Calculated properties

formula & space group & case & theory & mean interatomic distance between germanium and its 5 nearest neighbouring atoms [Å] \\
\hline
PtPdZrSiGe & C222 & superlattice with a 1 + 1 repeat & DFT (r2SCAN) & 2.443 \\
ordered LaPdGa2Si0.5Ge0.5 & Pmm2 & superlattice with a 1 + 1 repeat & DFT (r2SCAN) & 2.570 \\